{"compound": "Li4SnSe4", "space_group": "Pnma", "method": "G₀W₀@r2SCAN, before the exciton", "calculated G₀W₀ quasiparticle gap (excitonic effects neglected) [eV]": 3.33}
{"compound": "Al4GeO8", "space_group": "C2/m", "method": "G₀W₀@r2SCAN, before the exciton", "calculated G₀W₀ quasiparticle gap (excitonic effects neglected) [eV]": 7.28}
{"compound": "SrTe2", "space_group": "Pa-3", "method": "G₀W₀@r2SCAN, before the exciton", "calculated G₀W₀ quasiparticle gap (excitonic effects neglected) [eV]": 3.15}
{"compound": "BSe2", "space_group": "P2_1/c", "method": "G₀W₀@r2SCAN, before the exciton", "calculated G₀W₀ quasiparticle gap (excitonic effects neglected) [eV]": 3.22}
{"compound": "Zn3Al2Te6", "space_group": "R3", "method": "G₀W₀@r2SCAN, before the exciton", "calculated G₀W₀ quasiparticle gap (excitonic effects neglected) [eV]": 2.96}
{"compound": "C18H10O3NSF5", "space_group": "P21", "method": "G₀W₀@r2SCAN, before the exciton", "calculated G₀W₀ quasiparticle gap (excitonic effects neglected) [eV]": 5.78}
{"compound": "CaMgGeO4", "space_group": "Pnma", "method": "G₀W₀@r2SCAN, before the exciton", "calculated G₀W₀ quasiparticle gap (excitonic effects neglected) [eV]": 6.78}
{"compound": "C15H14ON2", "space_group": "P-1", "method": "G₀W₀@r2SCAN, before the exciton", "calculated G₀W₀ quasiparticle gap (excitonic effects neglected) [eV]": 6.41}
{"compound": "Mg2ScSbO6", "space_group": "R3", "method": "G₀W₀@r2SCAN, before the exciton", "calculated G₀W₀ quasiparticle gap (excitonic effects neglected) [eV]": 6.64}
{"compound": "Lu2Sn2O7", "space_group": "Fd-3m", "method": "G₀W₀@r2SCAN, before the exciton", "calculated G₀W₀ quasiparticle gap (excitonic effects neglected) [eV]": 5.00}
{"compound": "AlTaO4", "space_group": "C2/m", "method": "G₀W₀@r2SCAN, before the exciton", "calculated G₀W₀ quasiparticle gap (excitonic effects neglected) [eV]": 6.75}
{"compound": "ordered Mg0.25Zn0.75S", "space_group": "P-43m", "method": "G₀W₀@r2SCAN, before the exciton", "calculated G₀W₀ quasiparticle gap (excitonic effects neglected) [eV]": 3.96}
{"compound": "ZrSnO4", "space_group": "Cmmm", "method": "G₀W₀@r2SCAN, before the exciton", "calculated G₀W₀ quasiparticle gap (excitonic effects neglected) [eV]": 4.36}
{"compound": "La3SiO2N3", "space_group": "Fmm2", "method": "G₀W₀@r2SCAN, before the exciton", "calculated G₀W₀ quasiparticle gap (excitonic effects neglected) [eV]": 2.82}
{"compound": "ZnAl2Se2S2", "space_group": "C2", "method": "G₀W₀@r2SCAN, before the exciton", "calculated G₀W₀ quasiparticle gap (excitonic effects neglected) [eV]": 4.22}
{"compound": "CsDyCdSe3", "space_group": "Cmcm", "method": "G₀W₀@r2SCAN, before the exciton", "remark": "4f levels left out", "calculated G₀W₀ quasiparticle gap (excitonic effects neglected) [eV]": 3.71}
{"compound": "ordered Hg0.5Cd0.25Zn0.25S", "space_group": "I-42m", "method": "G₀W₀@r2SCAN, before the exciton", "calculated G₀W₀ quasiparticle gap (excitonic effects neglected) [eV]": 1.46}
{"compound": "RaSiO3", "space_group": "P-1", "method": "G₀W₀@r2SCAN, before the exciton", "calculated G₀W₀ quasiparticle gap (excitonic effects neglected) [eV]": 6.56}
{"compound": "monoclinic ZnWO4", "method": "G₀W₀@r2SCAN, before the exciton", "calculated G₀W₀ quasiparticle gap (excitonic effects neglected) [eV]": 4.59}
{"compound": "InTeS", "space_group": "P2_1/c", "method": "G₀W₀@r2SCAN, before the exciton", "calculated G₀W₀ quasiparticle gap (excitonic effects neglected) [eV]": 0.70}
{"compound": "Ba6Y2Al4O15", "space_group": "P2/c", "method": "G₀W₀@r2SCAN, before the exciton", "calculated G₀W₀ quasiparticle gap (excitonic effects neglected) [eV]": 6.34}